Within evGW@r2SCAN, Ge5Si3 [P-43m] is found to have a calculated bandgap of 1.11 eV.
orthorhombic Ga3 In2 P3 Se3 [Pmm2] was studied in MS0, where its heat of formation equals -0.46 eV/atom.
monoclinic Ag1 Ba2 Cd2 Cu1 S5 [Cm] (+0.75% (001) biaxial strain) was studied in evGW0@PBEsol, where its calculated bandgap equals 1.74 eV.
Within PET-OMAD-S (machine-learned potential), rhombohedral Be1 Hg4 Se1 Te4 [R3m] is found to have a stiffness matrix element C44 of 11.97 GPa, a ν<sub>H</sub> of 0.365, a polycrystalline P-wave velocity of 2.872 km/s, a transverse sound velocity v<sub>t</sub> of the polycrystalline aggregate of 1.325 km/s and a Θ<sub>D</sub> (elastic) of 141.7 K.
vacancy-ordered double perovskite cesium hexabromotellurate(IV) was studied in DFT (PBEsol), where its ν<sub>H</sub> equals 0.265, its polycrystalline P-wave velocity equals 2.114 km/s, its transverse sound velocity v<sub>t</sub> of the polycrystalline aggregate equals 1.196 km/s and its Θ<sub>D</sub> (elastic) equals 120.2 K.
Within DFT (PBEsol), tetragonal As4 Cd1 Ga1 In1 Sn1 [I-4] is found to have a calculated bandgap of 0.00 eV.
rhombohedral ordered Ga<sub>0.875</sub>Al<sub>0.125</sub>Sb [R3m] was studied in SCAN+rVV10 (remark: doubtful: the gap is so narrow that the bands may be crossed or inverted), where its calculated bandgap equals 0.08 eV.
Within PBEsol+D3(BJ), tetragonal As1 Cu1 F1 Sr1 [P4/nmm] ([100], [001] shear strain component = +2.25%) is found to have a near-Fermi-level density of states (DOS, window half-width ≈ 0.2 eV) of 0.379 states/eV per atom.